{"compound": "gaseous ZnH2", "system": "name: zinc dihydride", "method": "binary-encounter-Bethe (BEB) theory on G0W0 levels//ωB97X-D3(BJ)", "remark": "not checked against measurements", "electron-impact total ionization cross section (TICS) at 100 eV [Å²]": 4.04, "electron-impact total ionization cross section (TICS) at 200 eV [Å²]": 3.51, "electron-impact total ionization cross section (TICS) at 500 eV [Å²]": 2.40, "electron-impact total ionization cross section (TICS) at 1000 eV [Å²]": 1.59}